{"formula": "SbTe2Se6", "sg": "C2/m", "xc": "r²SCAN+rVV10", "unscreened plasma energy of free electrons [eV]": 2.00, "least unscreened plasma energy over polarisations [eV]": 1.57, "lowest plasmon [eV]": 7.60, "interband onset [eV]": 0.33, "sunlight absorbed by an opaque piece [%]": 53, "daylight through a 10 nm film [%]": 18}
{"formula": "ordered Hf₀.₅Ti₀.₅P", "sg": "P3̄m1", "xc": "r2SCAN", "unscreened plasma energy of free electrons [eV]": 3.01, "least unscreened plasma energy over polarisations [eV]": 2.16, "lowest plasmon [eV]": 19.65, "plasmonic quality −ε1/ε2 at 633 nm": 0.16, "sunlight absorbed by an opaque piece [%]": 45, "daylight through a 10 nm film [%]": 30}
{"formula": "Mg₃InSn₄", "sg": "P4/mmm", "xc": "r2SCAN", "unscreened plasma energy of free electrons [eV]": 8.30, "least unscreened plasma energy over polarisations [eV]": 6.67, "lowest plasmon [eV]": 12.60, "plasmonic quality −ε1/ε2 at 633 nm": 1.3, "sunlight absorbed by an opaque piece [%]": 17, "daylight through a 10 nm film [%]": 15}
{"formula": "YNi₄Ga₈", "sg": "I4/mmm", "xc": "r2SCAN", "unscreened plasma energy of free electrons [eV]": 4.58, "least unscreened plasma energy over polarisations [eV]": 4.14, "lowest plasmon [eV]": 15.29, "sunlight absorbed by an opaque piece [%]": 41, "daylight through a 10 nm film [%]": 22, "width of hyperbolic range [eV]": 0.00}
{"formula": "LaIrPdGa₂", "sg": "P4/nmm", "xc": "r2SCAN", "unscreened plasma energy of free electrons [eV]": 4.24, "least unscreened plasma energy over polarisations [eV]": 2.43, "lowest plasmon [eV]": 13.23, "plasmonic quality −ε1/ε2 at 633 nm": 0.23, "sunlight absorbed by an opaque piece [%]": 39, "daylight through a 10 nm film [%]": 31}
{"formula": "BaMgAgZn₂", "sg": "Imm2", "xc": "r2SCAN", "unscreened plasma energy of free electrons [eV]": 4.97, "least unscreened plasma energy over polarisations [eV]": 4.44, "lowest plasmon [eV]": 9.24, "plasmonic quality −ε1/ε2 at 633 nm": 1.4, "sunlight absorbed by an opaque piece [%]": 28, "daylight through a 10 nm film [%]": 40}
{"formula": "Sc₃Ru₃GaGe₂", "sg": "P6̄2m", "xc": "r2SCAN", "unscreened plasma energy of free electrons [eV]": 2.82, "least unscreened plasma energy over polarisations [eV]": 1.30, "lowest plasmon [eV]": 18.97, "sunlight absorbed by an opaque piece [%]": 47, "daylight through a 10 nm film [%]": 24, "width of hyperbolic range [eV]": 0.15}
{"formula": "Sr₂ZnInN", "sg": "P2₁/m", "xc": "r²SCAN+rVV10", "unscreened plasma energy of free electrons [eV]": 3.06, "least unscreened plasma energy over polarisations [eV]": 0.77, "lowest plasmon [eV]": 9.29, "sunlight absorbed by an opaque piece [%]": 54, "daylight through a 10 nm film [%]": 48, "width of hyperbolic range [eV]": 0.49}